First-principles data

formula, symmetry, case, method, separation of the aluminum–oxygen neighbours most extended by the load when sheared to 0% strain [Å], separation of the aluminum–oxygen neighbours most extended by the load when sheared to 1.4% strain [Å], separation of the aluminum–oxygen neighbours most extended by the load when sheared to 3.5% strain [Å], separation of the aluminum–oxygen neighbours most extended by the load when sheared to 7% strain [Å], separation of the aluminum–oxygen neighbours most extended by the load when sheared to 10.5% strain [Å], separation of the aluminum–oxygen neighbours most extended by the load when sheared to 14% strain [Å]
Al2O3, R-3c, "corundum-type structure, in shear on (11-20) along [1-100], other stresses relaxed", r2SCAN, 1.967, 1.978, 1.996, 2.034, 2.083, 2.154